Computed values

MnFe2Ni [P3m1], (11-20) surface, 4.9 Å film; DFT-LDA; net magnetization: 2.48 μB per atom
Co2Ni [I41/amd], (001) surface, 20.7 Å film; r²SCAN; net magnetization: 1.44 μB per atom
FePtNi, (100) film, with a thickness of about 8 Å, orientation given in the ordered crystal's own axes; HSE; net magnetization: 1.53 μB per atom
tetragonal Co5CuGa4 [P4/mmm, tetragonal], (110)-oriented surface, slab thickness = 6.0 Å; r²SCAN (remark: doubtful); net magnetization: 0.49 μB per atom